DFT results

We ran r2SCAN on the point defect Ge_Ti in titanium disilicide [Cmcm] (element-rich limits at μi = μi(pure element) or where a vacancy formation energy reaches zero, other compounds neglected) (remark: not checked against measurements) and found that its Ge impurity formation energy in the Ti-rich limit, referenced to bulk Ge is 5.08 eV and its Ge impurity formation energy in the Si-rich limit, referenced to bulk Ge is 3.66 eV.
We ran harmonic transition-state theory on RPBE//rev-vdW-DF2 on RhF6(ads) → RhF5(ads) + F(ads) on Si-terminated RhSi(011), MnP structure with axes b < a < c, at an Rh precoverage of 20.2 nm⁻² (1.58 nm² of surface per periodic cell) (remark: an adsorbed state may be short-lived; may be too fast, as any rise to the separated fragments isn't counted) and found that its log10 of the forward rate constant in s⁻¹ at 200 °C is 8.9, its log10 of the forward rate constant in s⁻¹ at 300 °C is 9.6 and its log10 of the forward rate constant in s⁻¹ at 400 °C is 10.0.